First-principles data

With DFT (PBEsol), we obtain for Co3 Fe6 Ni3 Pt2 [Amm2] a net magnetization of 1.72 Bohr magnetons per atom.

Calculations on Nb3Co2RuSi3 [Amm2] with DFT (PBEsol) yield a net magnetization of 0.08 Bohr magnetons per atom.